{"compound": "RhCp(CO)2 adsorbed on Rh(111) precovered with 7.6 CO per nm²", "system": "1.57 nm² cell", "method": "rev-vdW-DF2", "remark": "this method missed its lab check on clean surfaces", "adsorption energy (negative if bound) [eV]": -2.80}
{"compound": "adsorbed CH3 on Mo(321) with preadsorbed F at 10.8 atoms/nm²", "system": "1.11 nm² cell", "method": "r²SCAN+rVV10//rev-vdW-DF2", "remark": "the same calculation in rev-vdW-DF2 missed its lab check on clean surfaces", "adsorption energy (negative if bound) [eV]": -1.79, "change in adsorption energy from the clean surface (positive if weaker) [eV]": 1.04}
{"compound": "N2H4 on Cp-precovered Ir(111) (1.9 Cp/nm²)", "system": "1.61 nm² cell", "method": "optB88-vdW//rev-vdW-DF2", "remark": "the same calculation in rev-vdW-DF2 missed its lab check on clean surfaces; the layer has a lower arrangement that the search missed", "adsorption energy (negative if bound) [eV]": -1.39}